DFT results

Pb2HgCl6 [P-1] | r2SCAN+rVV10 | computed volume deformation potential aV of the bandgap: 1.79 eV | band gap pressure coefficient: -103.6 meV per GPa | computed derivative of the smallest direct bandgap with respect to ln V: 4.04 eV
Ce2Be10C7 [I4/mmm] | PBE | cell volume per atom: 8.5 Å3/atom
NaAu3Se2 [P-3m1] | HSE06 | enthalpy of formation: -0.35 eV per atom
Zr13Co8Au6Sn13 [R3] | r2SCAN | cell volume per atom: 20.2 Å3/atom